compound & space group & system & theory & result \\
\hline
Cd$_2$TeSe & P-4m2, no. 115 & Se 3d5/2 XPS peak & HSE06 & core-level binding energy referenced to the VBM 52.52 eV \\
orthorhombic yttrium(III) fluoride & - & F 1s XPS peak & HSE06 & core-level binding energy referenced to the VBM 679.08 eV \\
Cd$_3$ZnSe$_4$ & P-43m, no. 215 & Se 3d5/2 XPS peak & HSE06 & core-level binding energy referenced to the VBM 52.32 eV \\
B1 lead monoselenide & - & Se 3d5/2 XPS peak & HSE06 & core-level binding energy referenced to the VBM 52.62 eV \\
Mg$_3$MoN$_4$ & Pmn2$_1$, no. 31 & N 1s XPS peak, reference: TiN, in space group 225 & r²SCAN & core-level binding energy referenced to the VBM 394.57 eV; core-level shift -2.60 eV; initial-state shift -3.41 eV; screening correction to the initial-state core-level shift 0.81 eV \\
BST 50/50 & I4mm, no. 107 & Ti 2p XPS peak, reference: titanium, in space group 194 & r²SCAN & core-level binding energy referenced to the VBM 455.48 eV; core-level shift 1.68 eV; initial-state shift -0.07 eV; screening correction to the initial-state core-level shift 1.75 eV \\
Gd2Mo2O7 & I41/a & Mo 3d5/2 core level & r²SCAN+U & core-level binding energy referenced to the VBM 229.06 eV \\
tetradymite-type Sb$_2$Te$_2$Se & - & Se 3d XPS peak, reference: 2H-NbSe2, in space group 194 & r²SCAN & core-level binding energy referenced to the VBM 53.70 eV; core-level shift 0.60 eV; initial-state shift 0.71 eV; screening correction to the initial-state core-level shift -0.10 eV \\
TmAgSe$_2$ & P2$_1$2$_1$2$_1$, no. 19 & Ag 3d5/2 XPS peak & HSE06 & core-level binding energy referenced to the VBM 365.54 eV \\
β-diarsenic tritelluride & R-3m, no. 166 & Te 3d5/2 XPS peak & HSE06 & core-level binding energy referenced to the VBM 569.29 eV \\
TaSbO$_4$ & Pnna, no. 52 & O 1s XPS peak, reference: IrO2, in space group 136 & r²SCAN & core-level binding energy referenced to the VBM 528.54 eV; core-level shift -1.46 eV; initial-state shift -2.75 eV; screening correction to the initial-state core-level shift 1.30 eV \\
theta-aluminum(III) oxide & - & Al 2p3/2 XPS peak & HSE06 & core-level binding energy referenced to the VBM 71.27 eV \\
Ba2ZrTiO6 & Fm-3m & Zr 3d core level, reference: zirconium, in space group 194 & r²SCAN & core-level binding energy referenced to the VBM 179.21 eV; core-level shift 0.41 eV; initial-state shift -1.56 eV; screening correction to the initial-state core-level shift 1.97 eV \\
perovskite YGaO$_3$ & Pnma, no. 62 & Y 3d5/2 XPS peak & HSE06 & core-level binding energy referenced to the VBM 153.18 eV \\
NiMnF6 & R-3 & Ni 2p3/2 core level & r²SCAN+U & core-level binding energy referenced to the VBM 856.66 eV \\
zinc-blende GaSb & F-43m & Ga 2p core level, reference: gallium, in space group 64 & r²SCAN & core-level binding energy referenced to the VBM 1116.82 eV; core-level shift 0.42 eV; initial-state shift 0.04 eV; screening correction to the initial-state core-level shift 0.38 eV \\
chalcopyrite cadmium germanium diarsenide & I-42d, no. 122 & As 3d5/2 XPS peak & HSE06 & core-level binding energy referenced to the VBM 40.20 eV \\
Zn4TeSe3 & P-43m & Zn 2p core level, reference: zinc, in space group 194 & r²SCAN & core-level binding energy referenced to the VBM 1021.37 eV; core-level shift -0.43 eV; initial-state shift -1.47 eV; screening correction to the initial-state core-level shift 1.04 eV \\
zircon-type ScVO4 & I41/amd & O 1s core level & HSE06 & core-level binding energy referenced to the VBM 526.48 eV \\
Ruddlesden-Popper distrontium titanate & - & Ti 2p XPS peak, reference: titanium, in space group 194 & r²SCAN & core-level binding energy referenced to the VBM 455.25 eV; core-level shift 1.45 eV; initial-state shift -0.46 eV; screening correction to the initial-state core-level shift 1.92 eV \\
C$_4$H$_6$F$_4$Li$_2$N$_2$O$_{11}$S$_4$ & P-1, no. 2 & N 1s XPS peak & HSE06 & core-level binding energy referenced to the VBM 395.82 eV \\
Zn$_2$SiO$_5$ & Imm2, no. 44 & Zn 2p XPS peak, reference: zinc, in space group 194 & r²SCAN & core-level binding energy referenced to the VBM 1020.76 eV; core-level shift -1.04 eV; initial-state shift -3.62 eV; screening correction to the initial-state core-level shift 2.57 eV \\
SrCu$_2$O$_2$ & I4$_1$/amd, no. 141 & Sr 3d XPS peak, reference: strontium, in space group 225 & r²SCAN & core-level binding energy referenced to the VBM 132.82 eV; core-level shift -1.38 eV; initial-state shift -2.69 eV; screening correction to the initial-state core-level shift 1.31 eV \\
Bi$_2$(SeO$_3$)$_2$(SeO$_4$) & C2/c, no. 15 & Bi 4f XPS peak, reference: bismuth, in space group 166 & r²SCAN & core-level binding energy referenced to the VBM 157.45 eV; core-level shift 0.45 eV; initial-state shift -1.07 eV; screening correction to the initial-state core-level shift 1.51 eV \\
PdSe2 & C2/c & Pd 3d5/2 core level & HSE06 & core-level binding energy referenced to the VBM 334.01 eV \\
PtSnS & Pca2$_1$, no. 29 & Sn 3d5/2 XPS peak & HSE06 & core-level binding energy referenced to the VBM 481.97 eV \\
orthorhombic stannous selenide & Pnma, no. 62 & Sn 3d5/2 XPS peak & HSE06 & core-level binding energy referenced to the VBM 482.76 eV \\
herzenbergite (stannous sulfide) & - & Sn 3d5/2 XPS peak & HSE06 & core-level binding energy referenced to the VBM 482.90 eV \\
CeYAsO$_2$ & I4mm, no. 107 & O 1s XPS peak, reference: IrO2, in space group 136 & r²SCAN & core-level binding energy referenced to the VBM 529.50 eV; core-level shift -0.50 eV; initial-state shift -1.17 eV; screening correction to the initial-state core-level shift 0.68 eV \\
vanadium(II) sulfide & Cmcm, no. 63 & S 2p3/2 XPS peak & HSE06 & core-level binding energy referenced to the VBM 161.23 eV \\
monoclinic zinc tungsten oxide & - & W 4f XPS peak, reference: tungsten, in space group 229 & r²SCAN & core-level binding energy referenced to the VBM 32.87 eV; core-level shift 1.47 eV; initial-state shift 0.04 eV; screening correction to the initial-state core-level shift 1.42 eV \\
Sr3ScRhO6 & R-3c & Sc 2p3/2 core level & HSE06 & core-level binding energy referenced to the VBM 398.62 eV \\